Calculated properties

We ran PET-MAD-S 1.6 (machine-learned potential) on Ra2Be4AsP3 [Amm2] and found that its aggregate shear-wave velocity VS is 2.645 km/s and its Debye temperature from elastic constants is 323.4 K.
We ran PET-MAD-S 1.6+D3(BJ) (machine-learned potential) on LiCd2InTe2Se2 [Fmm2] and found that its aggregate shear-wave velocity VS is 1.652 km/s and its Debye temperature from elastic constants is 177.4 K.
When Li2YInSeS3 [Pm] is calculated with DFT (PBEsol), the aggregate shear-wave velocity VS is 2.709 km/s and the Debye temperature from elastic constants is 331.6 K.
When Fe6Ir2RhAu3 [C2/m] is calculated with PET-OMat-S (machine-learned potential), the aggregate shear-wave velocity VS is 2.321 km/s and the Debye temperature from elastic constants is 319.0 K.
When ordered Ba1.5Sr0.5HfSe3S [C2] is calculated with MACE-MPA-0 (machine-learned potential), the aggregate shear-wave velocity VS is 1.571 km/s and the Debye temperature from elastic constants is 162.8 K.
When Sc2MoAlGa2 [C2/m] is calculated with PET-OMAD-S (machine-learned potential), the aggregate shear-wave velocity VS is 3.133 km/s and the Debye temperature from elastic constants is 401.9 K.
When Sn6S3TeSe2 [Cm] is calculated with PET-MAD-S 1.6 (machine-learned potential), the aggregate shear-wave velocity VS is 1.687 km/s and the Debye temperature from elastic constants is 184.5 K.
When Sc2VZnN [P4/mmm] is calculated with DFT (PBEsol), the aggregate shear-wave velocity VS is 4.304 km/s and the Debye temperature from elastic constants is 576.7 K.
We ran DFT (PBEsol) on Eu3Bi2 [P-3m1] and found that its aggregate shear-wave velocity VS is 1.345 km/s and its Debye temperature from elastic constants is 136.0 K.
We ran r2SCAN meta-GGA on KTlBr2 [P4/mmm] and found that its aggregate shear-wave velocity VS is 1.285 km/s and its Debye temperature from elastic constants is 128.8 K.
We ran PET-OMAD-S (machine-learned potential) on Ti4Ir3RhSb4 [P-43m] and found that its aggregate shear-wave velocity VS is 2.145 km/s and its Debye temperature from elastic constants is 269.8 K.
When ordered Mg0.4Cd0.4Zn0.2S [Cm] is calculated with DFT (PBEsol), the aggregate shear-wave velocity VS is 2.341 km/s and the Debye temperature from elastic constants is 277.2 K.
When Fr2CuAgTiS4 [C222] is calculated with DFT (PBEsol), the aggregate shear-wave velocity VS is 1.895 km/s and the Debye temperature from elastic constants is 211.3 K.
When ordered Al0.5Ga0.5N [Pmn21] is calculated with r2SCAN meta-GGA, the aggregate shear-wave velocity VS is 5.074 km/s and the Debye temperature from elastic constants is 756.3 K.
When Ga2BP3 [P3m1] is calculated with DFT (PBEsol), the aggregate shear-wave velocity VS is 4.087 km/s and the Debye temperature from elastic constants is 522.7 K.
When Sr2Mg2Zn3AgSi4 [Cm] is calculated with PET-MAD-S 1.6 (machine-learned potential), the aggregate shear-wave velocity VS is 2.844 km/s and the Debye temperature from elastic constants is 344.4 K.